Gd$_4$ReBr$_4$ (space group P4/ncc)
functional: HSE06
calculated band gap: 0.51 eV

NbS$_2$ (space group R$\bar{3}$m)
functional: HSE06
calculated band gap: 0.00 eV
experiment: NbS2 (phase not stated): band gap 0 eV (a metal, no gap)